DFT results

The recoil ejection of Si from the surface of β-Si3N4(0001) (clean, reconstructed surface) (kick along the outward normal to the Si atom, which has 3 Si-N bonds to the surface and lies 0.66 Å below the highest atom, 1.50 nm² cell at 0 K, one trajectory after a recoil of 17.81 eV, the departing fragment being the kicked atoms with any ligands that hung on them, less any that have broken away) was studied in r2SCAN molecular dynamics, where its greatest force pulling the departing fragment back equals 5.72 eV/Å and its rise of the departing fragment at the greatest force equals 4.02 Å.